compound & symmetry & system & expt. & theory & result \\
\hline
Lu₂O₃ (lutetium oxide) & Cmcm, #63 & biaxial ε∥ = -1%, (010) plane & unstrained Lu2O3 (Ia-3): refractive index 1.93 (ceramic, at 532 nm) & hybrid DFT (HSE06) & E_onset (α = 10 μm⁻¹) 5.343 eV; reflectance R at λ = 589 nm 11.71 %; index of refraction at 589 nm 2.040; imaginary refractive index (589 nm) 0.000; index of refraction at 193 nm 2.429; imaginary refractive index (193 nm) 0.258 \\
FePt5 & C2/m & +1% biaxial strain in the (100) plane & - & DFT-PBEsol & longest center-to-vertex distance in the Fe coordination polyhedron 2.767 Å; lattice strain perpendicular to the (100) planes -1.290 % \\